DFT results

## Ga1 N11 P6 (#8)
G₀W₀@r2SCAN results
computed smallest vertical QP gap minus fundamental QP gap (G₀W₀ without e–h interaction): 0.01 eV

## La2Pd2S (P-3m1)
r2SCAN results
bulk modulus B: 64 GPa

## Gd1 Na1 Pb14 Te24 (#1)
r2SCAN+rVV10 results
remark: the magnetic order is undecided
net spin moment: 0.17 Bohr magnetons per atom

## Lu1 O4 U1 (#141)
HSE06 results
computed band-gap energy: 2.60 eV